DFT results

A (1 0 0) slab of tetragonal Zr-Ga-Al compound ZrGa2Al [I-4m2] (7.7 Å film) was studied in MACE-MPA-0 (machine-learned potential), where its surface energy γ equals 1.5 J m⁻².